HgIn2Te4 (space group P-42m) was studied in r²SCAN+rVV10, where its magnetization M equals 0.00 μB per atom.
AgThPa<sub>2</sub>N<sub>5</sub> (space group R3m, #160) was studied in r²SCAN, where its magnetization M equals 0.00 μB per atom.
ordered Cd<sub>0.5</sub>Zn<sub>0.5</sub>S (space group R3m, #160) was studied in HSE06+D3, where its magnetization M equals 0.00 μB per atom.
Cr<sub>2</sub>Ti<sub>3</sub>GeO<sub>11</sub> (space group P-1, #2) was studied in r²SCAN+U, where its magnetization M equals 0.00 μB per atom.
Within r²SCAN+rVV10, Sb3AsO6 (space group P21) is found to have a magnetization M of 0.00 μB per atom.
Within r²SCAN+U, Ca<sub>2</sub>AgNi<sub>2</sub>V<sub>2</sub>O<sub>8</sub>(AsO<sub>4</sub>) (space group I4<sub>1</sub>/acd, #142) (remark: the magnetic order is undecided) is found to have a magnetization M of 0.20 μB per atom.
CuAl<sub>4</sub> (space group I4/m, #87) was studied in r²SCAN, where its magnetization M equals 0.00 μB per atom.
Within r²SCAN, Nb<sub>3</sub>Tc<sub>4</sub>Al<sub>2</sub> (space group I4/mmm, #139) is found to have a magnetization M of 0.00 μB per atom.